Task: estimate the r²SCAN result for MgPb7S8 (C2/m).
Answer: electron effective mass m* 0.23 mₑ